DFT results

r²SCAN on HSE06 geometries gives Ag on Hf's site in monoclinic HfO2 [P21/c] (charge +2, spin 1/2, about C1 symmetry, nucleus: O with 3 Hf at 2.15 to 2.21 Å, with the most spin) an electric quadrupole interaction constant eQV_zz/h of O-17 of -10.8 MHz and a Voronoi spin population of the atom of 0.677 electrons.
r²SCAN on HSE06 geometries predicts that a V_Ge-As_Ge pair in rutile GeO2 (charge -2, spin 1/2, about C1 symmetry, nucleus: O with 3 Ge at 1.87 to 1.91 Å, 2.67 Å from the atom with the most spin) has an electric quadrupole interaction constant eQV_zz/h of O-17 of 7.33 MHz and a Voronoi spin population of the atom of 0.021 electrons.
r²SCAN on HSE06 geometries predicts that an O_i-La_Al pair in corundum (Al2O3) (charge +1, spin 1/2, about C1 symmetry, nucleus: O with 4 Al at 1.82 to 1.99 Å, 2.96 Å from the atom with the most spin) has an electric quadrupole interaction constant eQV_zz/h of O-17 of 2.53 MHz and a Voronoi spin population of the atom of 0.012 electrons.
r²SCAN on HSE06 geometries predicts that a F_O-Al_Hf pair in ordered Hf0.5Zr0.5O2 [Pc] (polar orthorhombic phase, Hf and Zr in alternate (001) planes, charge -1, spin 1/2, on the O site with 2 Hf and 1 Zr at a mean 2.11 Å, about C1 symmetry, nucleus: O with 2 Hf at 2.03 to 2.16 Å and 1 Zr at 2.12 Å, 3.51 Å from the atom with the most spin) has an electric quadrupole interaction constant eQV_zz/h of O-17 of 1.57 MHz and a Voronoi spin population of the atom of 0.050 electrons.
r²SCAN on HSE06 geometries predicts that Al on Zr's site next to interstitial H in monoclinic ZrO2 [P21/c] (charge +1, spin 1/2, about C1 symmetry, nucleus: O with 1 Al at 1.98 Å and 3 Zr at 2.22 to 2.70 Å, 2.47 Å from the atom with the most spin) (remark: a lower, rearranged state exists; the sign means little, as η is near 1) has an electric quadrupole interaction constant eQV_zz/h of O-17 of -2.24 MHz.
r²SCAN on HSE06 geometries predicts that Al on Si's site next to B on Si's site in HfSiO4 [I41/amd] (charge -1, spin 1/2, about Cs symmetry, nucleus: O with 1 B at 1.45 Å and 2 Hf at 2.13 to 2.25 Å, 2.5 Å from the atom with the most spin, mean of 2 alike) has an electric quadrupole interaction constant eQV_zz/h of O-17 of -3.52 MHz and a Voronoi spin population of the atom of 0.071 electrons.
r²SCAN on HSE06 geometries gives a Si_Y-N_O pair in C-type Y2O3 (charge +3, spin 1/2, on the Y site with 6 O at a mean 2.28 Å, about C1 symmetry, nucleus: O with 4 Y at 2.22 to 2.35 Å, 3.12 Å from the atom with the most spin) an electric quadrupole interaction constant eQV_zz/h of O-17 of 0.62 MHz and a Voronoi spin population of the atom of 0.007 electrons.
r²SCAN on HSE06 geometries predicts that a Zn_Sn-F_O pair in rutile SnO2 [P4_2/mnm] (charge 0, spin 1/2, about Cs symmetry, nucleus: O with 2 Sn at 2.14 to 2.16 Å and 1 Zn at 2.30 Å, with the most spin) has an electric quadrupole interaction constant eQV_zz/h of O-17 of -11.5 MHz and a Voronoi spin population of the atom of 0.803 electrons.
HSE06 hybrid DFT gives Mg on Ti's site next to Mg on Ti's site in rutile TiO2 [P42/mnm] (charge -1, spin 1/2, about C1 symmetry, nucleus: O with 1 O at 1.32 Å, 2 Mg at 2.03 to 2.25 Å and 1 Ti at 2.56 Å, 1.32 Å from the atom with the most spin) (remark: this charge is never the stable one; the sign means little, as η is near 1) an electric quadrupole interaction constant eQV_zz/h of O-17 of 16.0 MHz and an electric field gradient asymmetry parameter of 0.91.
r²SCAN on HSE06 geometries gives Ga on Mg's site next to interstitial H in MgO [Fm-3m] (charge +1, spin 1/2, about C4v symmetry, nucleus: O with 5 Mg at 2.11 to 2.20 Å and 1 Ga at 2.12 Å, 2.56 Å from the atom with the most spin, mean of 4 alike) (remark: this charge is never the stable one) an electric quadrupole interaction constant eQV_zz/h of O-17 of -1.86 MHz and a Voronoi spin population of the atom of 0.078 electrons.